First-principles data

ScAsSe3 in P2_1/m, no. 11 / HSE06 hybrid DFT / calculated smallest valence-to-conduction band gap at the same k-point 1.320 eV
InGa3Sb4 in P-4m2 / PBEsol+D3(BJ) / Voigt–Reuss–Hill shear modulus 26.71 GPa / Young's modulus (Voigt–Reuss–Hill average) 68.59 GPa / elastic modulus C11 92.18 GPa / elastic modulus C12 26.34 GPa / elastic modulus C13 40.33 GPa / elastic modulus C33 77.54 GPa
H2InCl5 in P1, no. 1 / DFT-LDA / volume per atom 20.4 Å^3/atom
MgZn2S2Te in P3m1, no. 156 / DFT-LDA / average electron effective mass 0.14 m₀
potassium barium mercury antimonide (KBaHgSb) in F-43m, no. 216 / PET-MAD-S 1.6+D3(BJ) (machine-learned potential) / formation energy from the elements -0.82 eV per atom
ScIn3Se4Te2 in Cm, no. 8 / MACE-MPA-0+D3(BJ) (machine-learned potential) / compression modulus 32 GPa
BaAg2SiSe4 in I222, no. 23 / TM / average electron effective mass 0.20 m₀
BeZnSi2SbP3 in P1, no. 1 / DFT (PBEsol) / polycrystalline longitudinal elastic wave velocity v_l 6.465 km/s / aggregate shear-wave velocity V_S 3.803 km/s / Debye temperature derived from elastic moduli 467.8 K